Relaxed structures from a DFT study of O on Si's site at the Frank partial of interstitial type in Si (Fd-3m)

They can include metastable forms and reference structures, such as a clean host or a free molecule. Learned potentials proposed many of the starting structures, and made any amorphous part.

The defect in the dipole's cell (OSi623), relaxed in r2SCAN:
624
Lattice="20.0514 -20.3168 -0.0005 20.2121 20.3168 -0.0013 0 0 15.3992" pbc="T T T"
Si 25.354 -12.4 0.016
Si 25.369 -10.059 0.05
Si 18.649 -9.76 0.018
Si 14.118 -9.162 0.006
Si 20.898 -9.011 0.035
Si 14.138 -6.77 0.043
Si 25.559 6.804 0.039
Si 18.798 9.02 0.035
Si 25.578 9.194 0.002
Si 21.045 9.774 0.016
Si 14.338 12.39 0.017
Si 27.654 -9.536 0.091
Si 27.656 -7.157 0.097
Si 20.926 -6.659 0.071
Si 29.938 -6.656 0.074
Si 23.205 -5.971 0.087
Si 16.373 -5.898 0.065
Si 29.963 -4.292 0.089
Si 23.251 -3.592 0.122
Si 16.389 -3.518 0.113
Si 25.536 -2.877 0.135
Si 11.802 -2.812 0.119
Si 18.668 -2.737 0.12
Si 21.04 2.753 0.119
Si 27.845 2.91 0.062
Si 23.316 3.539 0.108
Si 16.453 3.601 0.133
Si 23.329 5.92 0.06
Si 16.496 5.976 0.093
Si 9.777 6.555 0.125
Si 18.774 6.669 0.073
Si 12.043 7.13 0.111
Si 12.042 9.51 0.091
Si 14.324 10.047 0.052
Si 25.44 -0.45 0.201
Si 18.719 -0.365 0.184
Si 20.996 0.38 0.18
Si 27.587 0.472 0.182
Si 14.167 2.889 0.161
Si 9.756 4.159 0.172
Si 14.178 0.469 0.275
Si 11.915 -0.297 0.425
Si 8.294 -1.337 1.474
Si 31.262 1.321 1.539
Si 6.006 -1.134 1.601
Si 33.65 -1.127 1.726
Si 5.948 1.127 1.658
Si 33.574 1.136 1.666
Si 3.837 1.956 1.745
Si 37.796 1.978 1.748
Si 22.075 18.352 1.739
Si 19.733 -19.147 1.761
Si 17.553 -15.996 1.847
Si 6.384 -4.761 1.843
Si 8.504 -3.631 1.842
Si 35.78 -1.939 1.774
Si 31.156 3.644 1.847
Si 33.285 4.779 1.849
Si 22.126 16.011 1.839
Si 19.927 19.159 1.762
Si 24.114 -16.062 1.872
Si 19.749 -15.204 1.862
Si 26.44 -13.255 1.941
Si 13.071 -13.208 1.874
Si 19.751 -12.872 1.901
Si 15.257 -12.233 1.893
Si 21.987 -12.145 1.919
Si 15.273 -9.874 1.928
Si 10.81 -9.567 1.895
Si 17.503 -9.018 1.946
Si 10.858 -7.189 1.889
Si 33.329 -4.747 1.898
Si 35.618 -4.247 1.874
Si 6.358 4.737 1.898
Si 28.841 7.225 1.892
Si 22.195 9.036 1.943
Si 28.887 9.603 1.892
Si 24.421 9.899 1.924
Si 17.704 12.152 1.919
Si 24.429 12.255 1.888
Si 19.937 12.885 1.898
Si 13.253 13.244 1.942
Si 26.613 13.23 1.868
Si 19.932 15.216 1.858
Si 28.74 -10.448 2.022
Si 22.012 -9.809 1.957
Si 24.29 -9.186 1.977
Si 31.004 -7.518 2.026
Si 24.317 -6.821 2.005
Si 17.525 -6.655 1.985
Si 26.602 -6.203 2.023
Si 12.981 -6.029 1.971
Si 19.789 -5.879 2.001
Si 26.656 -3.786 2.043
Si 12.971 -3.593 2.034
Si 19.827 -3.515 2.04
Si 28.98 -3.439 2.039
Si 15.234 -2.737 2.046
Si 24.483 2.759 2.037
Si 19.887 3.53 2.04
Si 26.738 3.629 2.036
Si 19.918 5.894 2
Si 26.719 6.063 1.967
Si 13.109 6.199 2.04
Si 22.178 6.674 1.982
Si 15.389 6.822 2.015
Si 8.693 7.49 2.035
Si 15.411 9.185 1.981
Si 17.685 9.817 1.957
Si 10.959 10.424 2.022
Si 22.118 -2.782 2.053
Si 22.152 -0.405 2.113
Si 17.579 0.421 2.117
Si 17.599 2.797 2.06
Si 10.791 3.153 2.132
Si 13.071 3.793 2.077
Si 15.31 -0.342 2.172
Si 24.427 0.361 2.157
Si 10.876 0.716 2.425
O 29.144 -0.279 3.35
Si 8.823 -0.068 3.337
Si 5.026 -1.923 3.548
Si 30.759 0.13 3.464
Si 32.418 -1.594 3.64
Si 7.148 1.596 3.578
Si 34.628 1.938 3.573
Si 20.747 -18.343 3.689
Si 2.87 -1.156 3.654
Si 36.822 -1.144 3.679
Si 2.834 1.156 3.669
Si 36.786 1.17 3.659
Si 18.911 18.355 3.689
Si 20.826 -16.001 3.781
Si 23.043 -15.264 3.8
Si 16.455 -15.228 3.775
Si 23.076 -12.95 3.841
Si 16.427 -12.905 3.814
Si 18.642 -12.097 3.829
Si 11.958 -10.222 3.822
Si 9.709 -6.535 3.805
Si 5.179 -4.211 3.759
Si 9.728 -4.146 3.789
Si 32.251 -3.899 3.828
Si 7.442 3.88 3.82
Si 29.979 4.204 3.809
Si 34.496 4.231 3.764
Si 29.993 6.584 3.811
Si 32.127 7.733 3.805
Si 27.741 10.259 3.819
Si 21.049 12.114 3.826
Si 27.785 12.622 3.797
Si 23.261 12.926 3.809
Si 16.613 12.956 3.84
Si 23.223 15.247 3.769
Si 16.639 15.27 3.8
Si 18.854 16.012 3.778
Si 25.356 -12.395 3.867
Si 25.373 -10.052 3.901
Si 18.654 -9.755 3.867
Si 27.657 -9.525 3.942
Si 14.12 -9.16 3.856
Si 20.904 -9.004 3.885
Si 14.139 -6.768 3.892
Si 20.938 -6.651 3.92
Si 23.221 -5.961 3.934
Si 16.376 -5.897 3.914
Si 23.332 5.918 3.909
Si 16.496 5.977 3.943
Si 18.775 6.669 3.922
Si 25.563 6.801 3.89
Si 18.798 9.02 3.885
Si 25.58 9.192 3.852
Si 12.041 9.511 3.945
Si 21.046 9.773 3.865
Si 14.323 10.049 3.904
Si 14.336 12.392 3.87
Si 27.657 -7.141 3.954
Si 29.928 -6.6 3.982
Si 29.95 -4.212 4.025
Si 23.285 -3.581 3.964
Si 16.392 -3.517 3.962
Si 25.589 -2.879 3.984
Si 11.802 -2.812 3.969
Si 18.672 -2.737 3.968
Si 25.705 -0.455 4.036
Si 18.727 -0.365 4.032
Si 21.008 0.38 4.025
Si 21.047 2.752 3.966
Si 14.167 2.89 4.011
Si 27.926 2.883 3.987
Si 23.325 3.537 3.955
Si 16.454 3.601 3.982
Si 9.755 4.16 4.023
Si 9.776 6.556 3.976
Si 12.042 7.132 3.962
Si 14.178 0.47 4.124
Si 11.915 -0.297 4.274
Si 27.997 0.396 4.352
Si 8.292 -1.336 5.324
Si 31.42 1.389 5.396
Si 6.004 -1.134 5.451
Si 33.702 -1.119 5.523
Si 5.945 1.127 5.508
Si 33.694 1.146 5.495
Si 19.732 -19.145 5.609
Si 35.817 -1.947 5.601
Si 3.834 1.956 5.595
Si 37.796 1.98 5.595
Si 22.074 18.354 5.587
Si 19.925 19.16 5.608
Si 24.113 -16.062 5.722
Si 17.553 -15.994 5.694
Si 19.749 -15.203 5.709
Si 13.085 -13.195 5.728
Si 19.752 -12.871 5.75
Si 15.268 -12.224 5.744
Si 10.811 -9.566 5.746
Si 10.858 -7.189 5.74
Si 6.384 -4.761 5.692
Si 35.626 -4.25 5.725
Si 8.503 -3.631 5.691
Si 31.196 3.683 5.716
Si 6.358 4.738 5.748
Si 33.313 4.798 5.706
Si 28.841 7.229 5.746
Si 28.887 9.605 5.745
Si 24.43 12.254 5.737
Si 19.937 12.886 5.746
Si 26.613 13.231 5.717
Si 19.932 15.217 5.706
Si 22.125 16.013 5.687
Si 26.44 -13.254 5.791
Si 21.988 -12.143 5.769
Si 15.279 -9.867 5.778
Si 22.014 -9.807 5.807
Si 24.29 -9.179 5.828
Si 17.508 -9.013 5.796
Si 17.53 -6.651 5.834
Si 12.982 -6.029 5.821
Si 19.795 -5.875 5.848
Si 33.334 -4.741 5.757
Si 19.919 5.893 5.848
Si 26.718 6.073 5.825
Si 22.18 6.673 5.83
Si 22.195 9.035 5.792
Si 15.41 9.185 5.831
Si 17.684 9.818 5.806
Si 24.422 9.898 5.773
Si 17.704 12.153 5.768
Si 13.254 13.249 5.796
Si 28.741 -10.445 5.872
Si 31.009 -7.521 5.889
Si 24.318 -6.814 5.86
Si 26.599 -6.198 5.883
Si 26.646 -3.787 5.918
Si 12.972 -3.593 5.883
Si 19.837 -3.51 5.884
Si 22.133 -2.781 5.892
Si 15.234 -2.737 5.893
Si 22.203 -0.403 5.928
Si 17.601 2.796 5.907
Si 24.492 2.758 5.882
Si 19.89 3.53 5.886
Si 26.734 3.644 5.891
Si 13.07 3.794 5.926
Si 13.108 6.199 5.89
Si 15.388 6.822 5.864
Si 8.693 7.492 5.885
Si 10.96 10.423 5.878
Si 28.917 -3.133 5.973
Si 15.312 -0.343 6.019
Si 17.581 0.42 5.961
Si 24.506 0.356 5.952
Si 10.79 3.153 5.982
Si 10.872 0.716 6.274
Si 28.829 -0.678 6.382
Si 8.819 -0.067 7.187
Si 30.887 0.1 7.248
Si 5.024 -1.922 7.398
Si 7.143 1.596 7.429
Si 34.659 1.941 7.438
Si 20.745 -18.342 7.54
Si 32.543 -1.581 7.468
Si 2.868 -1.156 7.504
Si 36.824 -1.144 7.525
Si 2.833 1.157 7.52
Si 36.809 1.17 7.521
Si 18.913 18.355 7.538
Si 20.825 -16 7.63
Si 23.043 -15.263 7.649
Si 16.466 -15.225 7.629
Si 5.179 -4.21 7.607
Si 9.727 -4.145 7.639
Si 34.512 4.234 7.621
Si 27.784 12.624 7.648
Si 23.222 15.249 7.616
Si 18.858 16.013 7.629
Si 16.432 -12.903 7.665
Si 23.076 -12.949 7.691
Si 25.356 -12.393 7.716
Si 18.645 -12.097 7.68
Si 11.958 -10.225 7.672
Si 18.653 -9.756 7.718
Si 14.12 -9.16 7.706
Si 20.902 -9.007 7.735
Si 14.14 -6.769 7.742
Si 9.709 -6.535 7.655
Si 32.252 -3.871 7.675
Si 7.441 3.88 7.67
Si 29.967 4.186 7.657
Si 29.987 6.574 7.664
Si 25.559 6.806 7.742
Si 32.124 7.728 7.655
Si 18.798 9.02 7.732
Si 25.577 9.196 7.704
Si 21.045 9.775 7.712
Si 27.739 10.261 7.67
Si 21.049 12.115 7.674
Si 14.339 12.393 7.72
Si 23.259 12.929 7.656
Si 16.616 12.956 7.692
Si 16.644 15.27 7.652
Si 25.375 -10.049 7.751
Si 27.66 -9.522 7.793
Si 27.66 -7.139 7.805
Si 20.93 -6.655 7.771
Si 29.924 -6.561 7.816
Si 23.21 -5.967 7.788
Si 16.376 -5.896 7.762
Si 23.258 -3.589 7.823
Si 16.394 -3.517 7.809
Si 25.544 -2.879 7.849
Si 11.802 -2.812 7.818
Si 18.676 -2.737 7.812
Si 21.047 2.751 7.812
Si 27.896 2.85 7.83
Si 23.324 3.532 7.801
Si 16.453 3.6 7.828
Si 23.332 5.916 7.757
Si 16.496 5.975 7.79
Si 9.776 6.556 7.825
Si 18.773 6.669 7.768
Si 12.042 7.13 7.813
Si 12.042 9.509 7.797
Si 14.324 10.049 7.754
Si 29.941 -4.16 7.86
Si 18.741 -0.365 7.866
Si 21.03 0.378 7.851
Si 14.167 2.887 7.857
Si 9.755 4.16 7.872
Si 25.535 -0.454 7.964
Si 14.175 0.468 7.968
Si 11.913 -0.298 8.121
Si 27.775 0.335 8.191
Si 8.289 -1.336 9.175
Si 31.393 1.361 9.229
Si 6.001 -1.134 9.302
Si 33.678 1.15 9.341
Si 33.738 -1.112 9.397
Si 5.941 1.127 9.36
Si 3.829 1.955 9.448
Si 22.073 18.353 9.439
Si 19.739 -19.146 9.467
Si 17.558 -15.995 9.548
Si 6.383 -4.759 9.543
Si 8.503 -3.63 9.541
Si 35.843 -1.947 9.46
Si 37.805 1.98 9.457
Si 22.128 16.012 9.538
Si 19.924 19.159 9.461
Si 24.112 -16.062 9.572
Si 19.752 -15.203 9.562
Si 26.44 -13.254 9.641
Si 13.082 -13.203 9.576
Si 19.753 -12.872 9.601
Si 15.265 -12.228 9.594
Si 21.988 -12.144 9.619
Si 15.276 -9.871 9.628
Si 10.81 -9.567 9.595
Si 17.504 -9.017 9.646
Si 10.858 -7.189 9.589
Si 33.331 -4.736 9.6
Si 35.625 -4.248 9.574
Si 31.189 3.662 9.556
Si 6.357 4.738 9.597
Si 33.308 4.788 9.554
Si 28.837 7.227 9.596
Si 22.192 9.037 9.639
Si 28.886 9.604 9.595
Si 24.415 9.908 9.619
Si 17.708 12.151 9.617
Si 24.426 12.262 9.585
Si 19.939 12.885 9.596
Si 26.611 13.234 9.567
Si 13.254 13.254 9.642
Si 19.936 15.217 9.557
Si 28.741 -10.445 9.721
Si 22.012 -9.809 9.657
Si 24.288 -9.182 9.678
Si 31.003 -7.499 9.726
Si 24.312 -6.818 9.71
Si 17.523 -6.655 9.684
Si 26.593 -6.201 9.732
Si 12.982 -6.03 9.67
Si 19.786 -5.881 9.699
Si 12.972 -3.594 9.731
Si 19.82 -3.517 9.737
Si 22.107 -2.785 9.75
Si 15.235 -2.738 9.741
Si 24.468 2.756 9.74
Si 19.883 3.53 9.731
Si 26.724 3.627 9.738
Si 19.915 5.894 9.695
Si 26.714 6.066 9.671
Si 13.111 6.191 9.737
Si 22.174 6.675 9.675
Si 15.39 6.819 9.713
Si 8.693 7.492 9.735
Si 15.413 9.182 9.679
Si 17.687 9.816 9.656
Si 10.957 10.436 9.719
Si 26.63 -3.792 9.766
Si 28.908 -3.148 9.823
Si 22.128 -0.408 9.806
Si 17.58 0.42 9.797
Si 17.597 2.796 9.753
Si 10.791 3.151 9.831
Si 13.072 3.788 9.774
Si 15.311 -0.343 9.861
Si 24.389 0.358 9.853
Si 28.82 -0.707 10.148
Si 10.876 0.714 10.123
Si 8.822 -0.067 11.036
Si 30.858 0.081 11.082
Si 5.021 -1.922 11.25
Si 32.53 -1.587 11.312
Si 7.147 1.595 11.276
Si 34.638 1.938 11.292
Si 20.741 -18.344 11.401
Si 2.863 -1.157 11.358
Si 36.832 -1.143 11.388
Si 2.829 1.156 11.376
Si 36.794 1.17 11.372
Si 18.918 18.355 11.395
Si 20.825 -16.002 11.483
Si 23.042 -15.265 11.501
Si 16.463 -15.229 11.478
Si 23.075 -12.951 11.541
Si 16.429 -12.906 11.515
Si 18.642 -12.099 11.529
Si 11.957 -10.228 11.521
Si 9.709 -6.534 11.504
Si 5.178 -4.21 11.459
Si 9.728 -4.145 11.488
Si 32.249 -3.877 11.522
Si 7.441 3.879 11.518
Si 29.962 4.176 11.498
Si 34.507 4.231 11.471
Si 29.987 6.567 11.509
Si 32.123 7.725 11.503
Si 25.572 9.206 11.545
Si 27.738 10.264 11.517
Si 21.049 12.114 11.526
Si 27.784 12.626 11.496
Si 23.26 12.928 11.509
Si 16.618 12.954 11.539
Si 23.222 15.249 11.47
Si 16.647 15.268 11.498
Si 18.859 16.012 11.478
Si 25.355 -12.396 11.566
Si 25.373 -10.052 11.6
Si 18.65 -9.759 11.567
Si 27.658 -9.526 11.642
Si 14.118 -9.163 11.556
Si 20.898 -9.011 11.585
Si 14.137 -6.771 11.592
Si 20.925 -6.66 11.621
Si 23.203 -5.972 11.637
Si 16.372 -5.899 11.613
Si 23.3 3.544 11.648
Si 23.32 5.924 11.605
Si 16.497 5.974 11.641
Si 18.775 6.667 11.62
Si 25.546 6.821 11.576
Si 18.799 9.019 11.584
Si 12.045 9.5 11.631
Si 21.045 9.773 11.564
Si 14.325 10.046 11.6
Si 14.342 12.39 11.563
Si 27.656 -7.144 11.653
Si 29.921 -6.568 11.664
Si 29.936 -4.166 11.711
Si 23.245 -3.595 11.673
Si 16.386 -3.52 11.661
Si 25.53 -2.886 11.696
Si 11.804 -2.812 11.667
Si 18.663 -2.739 11.666
Si 18.699 -0.367 11.722
Si 20.963 0.381 11.709
Si 21.027 2.754 11.662
Si 27.89 2.84 11.671
Si 14.168 2.888 11.709
Si 16.454 3.599 11.679
Si 9.755 4.158 11.721
Si 9.777 6.554 11.674
Si 12.044 7.124 11.655
Si 25.515 -0.461 11.806
Si 14.182 0.468 11.819
Si 11.918 -0.297 11.971
Si 27.773 0.308 11.983
Si 8.293 -1.337 13.023
Si 31.358 1.342 13.08
Si 6.005 -1.134 13.15
Si 5.948 1.127 13.209
Si 33.648 1.143 13.193
Si 19.719 -19.147 13.323
Si 35.825 -1.947 13.311
Si 33.712 -1.12 13.254
Si 3.837 1.955 13.296
Si 37.778 1.976 13.317
Si 22.069 18.354 13.295
Si 19.917 19.159 13.322
Si 24.113 -16.063 13.422
Si 17.551 -15.998 13.4
Si 19.747 -15.206 13.412
Si 13.078 -13.207 13.425
Si 15.261 -12.231 13.443
Si 10.81 -9.566 13.443
Si 10.857 -7.189 13.439
Si 6.384 -4.76 13.393
Si 33.34 -4.747 13.441
Si 35.629 -4.252 13.419
Si 8.504 -3.631 13.391
Si 31.184 3.65 13.397
Si 6.358 4.736 13.447
Si 33.302 4.783 13.403
Si 28.835 7.23 13.436
Si 28.885 9.606 13.44
Si 24.428 12.256 13.437
Si 19.937 12.885 13.448
Si 26.612 13.232 13.417
Si 19.932 15.217 13.409
Si 22.125 16.012 13.39
Si 26.439 -13.257 13.49
Si 19.749 -12.875 13.451
Si 21.984 -12.148 13.469
Si 15.273 -9.874 13.478
Si 22.008 -9.812 13.507
Si 24.284 -9.188 13.527
Si 17.502 -9.019 13.496
Si 31.018 -7.549 13.545
Si 17.521 -6.657 13.534
Si 12.981 -6.03 13.52
Si 19.783 -5.883 13.549
Si 26.691 3.671 13.542
Si 19.915 5.894 13.55
Si 26.701 6.093 13.498
Si 22.176 6.675 13.531
Si 22.193 9.037 13.493
Si 15.412 9.183 13.529
Si 17.685 9.816 13.507
Si 24.419 9.9 13.473
Si 17.705 12.152 13.469
Si 13.259 13.243 13.485
Si 28.741 -10.452 13.568
Si 24.306 -6.825 13.558
Si 26.586 -6.213 13.58
Si 26.618 -3.805 13.608
Si 12.971 -3.594 13.583
Si 19.815 -3.52 13.588
Si 22.101 -2.787 13.599
Si 15.233 -2.737 13.595
Si 22.088 -0.41 13.636
Si 17.597 2.797 13.609
Si 24.449 2.764 13.576
Si 19.884 3.531 13.589
Si 13.072 3.792 13.625
Si 13.11 6.198 13.588
Si 15.39 6.82 13.563
Si 8.692 7.487 13.584
Si 10.964 10.403 13.554
Si 28.893 -3.173 13.672
Si 15.308 -0.343 13.721
Si 17.575 0.421 13.665
Si 24.332 0.364 13.664
Si 10.791 3.152 13.681
Si 28.791 -0.72 13.984
Si 10.878 0.715 13.973
Si 8.824 -0.068 14.885
Si 30.81 0.057 14.938
Si 5.027 -1.923 15.098
Si 7.15 1.596 15.127
Si 20.748 -18.344 15.242
Si 32.495 -1.602 15.166
Si 2.872 -1.157 15.205
Si 36.801 -1.147 15.248
Si 2.836 1.155 15.22
Si 36.755 1.168 15.232
Si 34.586 1.925 15.162
Si 20.825 -16.002 15.332
Si 23.042 -15.266 15.35
Si 16.455 -15.233 15.329
Si 5.179 -4.211 15.309
Si 9.728 -4.145 15.339
Si 29.957 4.184 15.332
Si 34.496 4.224 15.323
Si 32.119 7.727 15.35
Si 27.784 12.623 15.346
Si 23.223 15.247 15.319
Si 18.854 16.013 15.33
Si 18.895 18.357 15.252
Si 23.074 -12.953 15.391
Si 16.424 -12.91 15.365
Si 18.638 -12.101 15.38
Si 11.956 -10.226 15.37
Si 9.709 -6.535 15.354
Si 32.256 -3.902 15.36
Si 7.442 3.88 15.369
Si 29.983 6.573 15.352
Si 27.74 10.26 15.368
Si 21.049 12.114 15.376
Si 23.261 12.927 15.359
Si 16.614 12.956 15.391
Si 16.64 15.271 15.352
